Computed values

We ran HSE06 on a neutral arsenic-on-gallium antisite (next to 1 As and 3 P) in In5Ga2P6As (R3m) (42-atom cell, chemical potentials of the pure elements) (remark: doubtful: it includes the strain energy of another functional's geometry) and found that its defect formation energy is 2.30 eV.
When the neutral zirconium vacancy (site 2 of 2) in Zr2Ti2CrN5 (I4mm) (50-atom cell, chemical potentials of the pure elements) is calculated with r2SCAN+rVV10 (remark: not the ground state), the defect formation energy is 2.68 eV.